| Crystal | Space group | Case | Theory | Result |
|---|---|---|---|---|
| tetragonal Ba$_{2}$CuAuO$_{4}$ | No. 123 | ε$_{biax}$ = -2% in the (100) plane | PBEsol+D3(BJ) | magnetic moment per atom 0.0 Bohr magnetons per atom |
| CsInRuH6 | P312 | - | DFT-PBEsol | D$_{calc}$ 4.601 g/cm³; ⟨d$_{NN}$⟩ 1.852 Å; length of lattice vector a 4.708 Å; c lattice constant 6.673 Å; average Cs-site bond length (6 nearest neighbors) 2.751 Å |